Calculated properties

tetragonal AlCu3 (space group P4/mmm, tetragonal) by PET-OMat-S (machine-learned potential) => enthalpy of formation -0.18 eV per atom; vs experimental value: AlCu3 (phase not stated): formation enthalpy = -16.8 kcal/mol (298 K)
rhombohedral Ga3InSb5Ti (space group R3m, rhombohedral) by r2SCAN => enthalpy of formation -0.14 eV per atom
rhombohedral CaSeTe3Zn3 (space group R3m, rhombohedral) by PBEsol+D3(BJ) (remark: doubtful: it includes the strain energy of another functional's geometry) => enthalpy of formation -0.61 eV per atom
trigonal CNSi2Ta4 (space group P-3m1, trigonal) by HSE06 (remark: doubtful: it includes the strain energy of another functional's geometry) => enthalpy of formation -0.63 eV per atom